{"formula": "ZnF2(110) with one added ZnF2 unit", "case": "reaction Zn* + 2 F* + Sn(acac)2(g) → ZnF(acac)(g) + SnF(acac)(g) at the added Zn atom (originally bonded to 5 F), 1.65 nm² cell", "xc": "RPBE//r²SCAN+rVV10", "remark": "r2SCAN+rVV10 missed its lab check on which materials etch", "overall ΔE per removed atom [eV]": -0.11}
{"formula": "surface-fluorinated bixbyite In2O3(111) (F coverage: 3.4 atoms/nm²)", "case": "reaction In* + 3 F* + SiCl4(g) → In vacancy + InF2Cl(g) + SiFCl3(g) at a top In atom (originally bonded to 3 O and 3 F), 1.78 nm² supercell", "xc": "rev-vdW-DF2//r²SCAN+rVV10", "remark": "r2SCAN+rVV10 missed its lab check on which materials etch", "overall ΔE per removed atom [eV]": 4.44}